- Mo₃S₅Se (R3), at the lattice parameters of Sn₃S₅Se: evGW0@r2SCAN calculated smallest direct gap 1.242 eV